Simulation summary

MACE-MPA-0 (machine-learned potential) predicts that Ti3NbC2 (R-3m) has a minimum optical phonon frequency ω_min at the Γ point (imaginary modes negative) of 165.1 1/cm. PBEsol gives Be2SnSiP4 (I-4) a minimum optical phonon frequency ω_min at the Γ point (imaginary modes negative) of 127.5 1/cm. r2SCAN gives MgNZr3 (Pmmm) ([100] axis strained uniaxially by -1.2%) a minimum optical phonon frequency ω_min at the Γ point (imaginary modes negative) of 130.0 1/cm. r2SCAN gives Ir4ScSr (F-43m) a minimum optical phonon frequency ω_min at the Γ point (imaginary modes negative) of 58.44 1/cm. HISS predicts that Mo2Ti3 (R-3m) has a minimum optical phonon frequency ω_min at the Γ point (imaginary modes negative) of 137.3 1/cm. PBEsol gives HYSe2 (R3m) a minimum optical phonon frequency ω_min at the Γ point (imaginary modes negative) of -1003 1/cm. BEEF-vdW gives Al2Si (P-3m1) a minimum optical phonon frequency ω_min at the Γ point (imaginary modes negative) of 199.7 1/cm. r2SCAN+D3(BJ) gives In4SSe3Te2 (R3m) a minimum optical phonon frequency ω_min at the Γ point (imaginary modes negative) of -62.26 1/cm. PET-OMAD-S (machine-learned potential) predicts that WV3C4 (Amm2) (on the lattice of WSi3C4) has a minimum optical phonon frequency ω_min at the Γ point (imaginary modes negative) of 77.92 1/cm. LDA predicts that AlTe (Fm-3m) (-0.75% uniaxial strain along [001]) has a minimum optical phonon frequency ω_min at the Γ point (imaginary modes negative) of 146.9 1/cm. PBEsol predicts that Hf2N2S (P-3m1) has a minimum optical phonon frequency ω_min at the Γ point (imaginary modes negative) of 120.4 1/cm, a directionally averaged lattice thermal conductivity κ_L at 300 K of 13.80 W/(m·K), a 300 K lattice thermal conductivity (LTC) transverse to the c axis of 16.49 W/(m·K), a lattice thermal conductivity κ_L along c at 300 K of 8.414 W/(m·K) and a mean phonon thermal conductivity κ_ph at 300 K, excluding phonon-isotope scattering of 14.01 W/(m·K). r2SCAN gives Cu4AlGaS6 (Cm) (+1.2% biaxial strain in the (001) plane) a minimum optical phonon frequency ω_min at the Γ point (imaginary modes negative) of 71.05 1/cm. r2SCAN predicts that wurtz-kesterite Ag2S4SiZn ([001] axis strained uniaxially by -1%) has a minimum optical phonon frequency ω_min at the Γ point (imaginary modes negative) of 34.28 1/cm. r2SCAN predicts that HfInZr (P4/nmm) has a minimum optical phonon frequency ω_min at the Γ point (imaginary modes negative) of 72.35 1/cm. PBEsol predicts that ZrFeIrIn (F-43m) has a minimum optical phonon frequency ω_min at the Γ point (imaginary modes negative) of 172.7 1/cm. CHGNet 0.3.0 (machine-learned potential) predicts that Ga2Zr (P6/mmm) (remark: doubtful: it relaxed to a cell whose proportions differ from the given one's by over 8%) has a minimum optical phonon frequency ω_min at the Γ point (imaginary modes negative) of 39.71 1/cm.